Calculated properties

crystal, space group, case, functional, result
NbBO4, I4_1/amd, temperature: 300 K, r²SCAN, lattice thermal conductivity (a) 35 W/(m K); lattice thermal conductivity (b) 35 W/(m K); lattice thermal conductivity (c) 46 W/(m K)
Ni9CuO10, P-1, temperature: 600 K, r²SCAN+U, lattice thermal conductivity (a) 6.4 W/(m K); lattice thermal conductivity (b) 6.1 W/(m K); lattice thermal conductivity (c) 5.6 W/(m K)
HfLiRbS3, Cmcm, temperature: 300 K, r²SCAN, lattice thermal conductivity (a) 3.9 W/(m K); lattice thermal conductivity (b) 0.93 W/(m K); lattice thermal conductivity (c) 3.2 W/(m K)
InGeO3, P-31m, temperature: 300 K, r²SCAN, lattice thermal conductivity 21 W/(m K); isotopically pure lattice thermal conductivity 21 W/(m K); lattice thermal conductivity in 100 nm grains 7.9 W/(m K); lattice thermal diffusivity 9.5 mm²/s; isochoric heat capacity 2.18 MJ/(m³ K); heat capacity weighted anharmonic linewidth percent of frequency 1.2